Q: What does PET-MAD-S 1.6+D3(BJ) (machine-learned potential) give for Bi₃SbTe₆ (Pm)?
A: The volume is 34.5 Å³ per atom.

Task: estimate the revPBE result for ScAu₂ (I4/mmm) (remark: without LO-TO splitting).
Answer: top optical phonon 183 cm⁻¹

Q: What does TPSS give for KScHf₂O₆ (Amm2) (remark: doubtful: it includes the strain energy of another functional's geometry)?
A: The energy of formation is -3.17 eV per atom.

Task: estimate the DFT (PBEsol) result for InGa₂As₂Sb (P3m1).
Answer: volume 26.6 Å³ per atom

Task: estimate the DFT (PBE) result for lanthanum aluminum oxide (I4/mcm) ((001)-plane biaxial strain: +2%).
Answer: energy relative to the unstrained cell 8.239 meV/atom and mean in-plane stress, positive in tension 5.947 GPa

Task: estimate the DFT (PBEsol) result for Cu₂MgSiO₄ (P3̄m1).
Answer: volume 10.6 Å³ per atom

Task: estimate the DFT (PBEsol) result for TiMoGeSi₃ (C2) ((001)-plane biaxial strain: -0.75%).
Answer: theoretical band gap 0.00 eV

Task: estimate the revPBE result for InVGe₂ (R3m).
Answer: density of states within about 0.2 eV of the Fermi level 0.556 states/eV per atom and mean Fermi velocity 3.737 10⁵ m/s

Task: estimate the DFT (PBE) result for scandium tantalate (P4̄m2).
Answer: volume 10.8 Å³ per atom

Task: estimate the r2SCAN meta-GGA result for In₄PSb₃ (P4̄m2).
Answer: elastic constant C44 31.38 GPa, Poisson's ratio (Hill average) 0.284, Vickers hardness (empirical estimate) 3.677 GPa, longitudinal speed of sound in a polycrystal 3.853 km/s, transverse speed of sound in a polycrystal 2.116 km/s and elastic Debye temperature 219.7 K

Q: What does DFT (PBE) give for marcasite-type RuSb2 (Pnnm)?
A: The bulk modulus is 116 GPa.

Q: What does DFT (PBE) give for In₄As₃P (P4̄3m) ((001)-plane biaxial strain: +2.4%)?
A: The density is 5.042 g/cm³, the mean distance to the nearest neighbour is 2.652 Å, the shortest distance from As to its first shell of neighbours is 2.691 Å, the longest distance from As to its first shell of neighbours is 2.693 Å and the strain normal to the (001) plane is -2.644 %.

Q: What does DFT (PBE) give for ZrTiSi₂ (Pmmm)?
A: The density of states within about 0.2 eV of the Fermi level is 0.532 states/eV per atom.

Task: estimate the DFT (PBE) result for Sn2ZnF6 (Immm) (remark: doubtful).
Answer: hole mass (harmonic mean over directions) 3.528 m_e

Task: estimate the MACE-MPA-0 (machine-learned potential) result for Nb4AsP3 (Cm) (+3% biaxial strain in the (001) plane).
Answer: energy relative to the unstrained cell 26.69 meV/atom and mean in-plane stress, positive in tension 8.275 GPa

Task: estimate the DFT (PBEsol) result for Mn₃Co₃Sn₂ (P4̄m2) (keeping the Mn₃Co₃Ga₂ lattice).
Answer: mean distance to the nearest neighbour 2.507 Å and mean distance from the Sn site to its 12 nearest neighbours 2.542 Å

Task: estimate the DFT (PBEsol) result for tetratantalum hafnium pentacarbide (R3̄m).
Answer: lattice constant a 3.162 Å, lattice constant c 38.69 Å, density 14.31 g/cm³ and mean distance to the nearest neighbour 2.227 Å

Task: estimate the PET-OMat-S (machine-learned potential) result for Cd2SSe (P3m1).
Answer: elastic constant C44 14.25 GPa, Poisson's ratio (Hill average) 0.351, longitudinal speed of sound in a polycrystal 3.748 km/s, transverse speed of sound in a polycrystal 1.796 km/s and elastic Debye temperature 198.0 K

Q: What does MS2 give for an ultrathin sheet of Bi₂Br₂ClI₃ (remark: doubtful)?
A: The electron affinity is 4.04 eV.

Q: What does DFT (PBEsol) give for TiAuCu2 (P4/mmm)?
A: The volume is 14.1 Å³ per atom.

Q: What does PET-OMAD-S (machine-learned potential) give for FeSbAs (Pmn2₁) (+1% biaxial strain in (001), no Poisson relaxation)?
A: The lowest optical phonon at the zone centre (negative if imaginary) is 91.24 cm⁻¹.

Q: What does DFT (PBE) give for CuHgO₂ (P3m1)?
A: The density of states within about 0.2 eV of the Fermi level is 0.759 states/eV per atom and the mean Fermi velocity is 1.984 10⁵ m/s.

Task: estimate the LAK result for Zn2SeTe (P3m1).
Answer: hole mass (harmonic mean over directions) 0.294 m_e

Q: What does PBE+D3(BJ) give for Zn2Cl3Br (P3m1) (remark: without LO-TO splitting)?
A: The top optical phonon is 265 cm⁻¹.